Computed values

We ran HISS on trigonal Li$_3$AlGa$_2$O$_6$ (space group P$\bar{3}$1m, no. 162) and found that its computed lowest direct bandgap is 8.080 eV and its reciprocal of the direction-averaged inverse hole effective mass is 1.129 m_e.

We ran r2SCAN+SOC on hexagonal TiMoN$_2$ (space group P$\bar{6}$, no. 174) and found that its DOS within ~0.4 eV of E$_F$ is 0.181 states/eV per atom.

When hexagonal TiPtGe (space group P6$_3$mc, no. 186) is calculated with r2SCAN+rVV10, the DOS within ~0.2 eV of E$_F$ is 0.308 states/eV per atom.

When tetragonal Sc$_3$Mn$_2$Zn (space group P4/mmm, no. 123) is calculated with HSE06 (remark: doubtful), the ΔE$_f$ is -0.17 eV/atom.

When trigonal CsNaWCl$_6$ (space group P312, no. 149) is calculated with SevenNet-0 (machine-learned potential) (remark: without LO-TO splitting), the highest-frequency Γ mode without LO–TO splitting is 282 1/cm.

We ran r2SCAN+SOC on orthorhombic SrCuZn$_2$In (space group Imm2, no. 44) and found that its volume per atom is 21.1 Å³ per atom.

When rhombohedral Ge$_2$GaSbSe$_5$ (space group R3m, no. 160) is calculated with r2SCAN+rVV10, the DOS within ~0.2 eV of E$_F$ is 0.229 states/eV per atom.

When SrMgTe2 (space group R-3m) is calculated with PBEsol, the stiffness matrix element C13 is 28.70 GPa, the stiffness matrix element C33 is 71.84 GPa, the stiffness matrix element C44 is 27.21 GPa, the Poisson's ratio (Voigt–Reuss–Hill average) is 0.267, the speed of sound (longitudinal, polycrystalline) is 3.834 km s⁻¹ and the v$_t$ (polycrystal) is 2.161 km s⁻¹.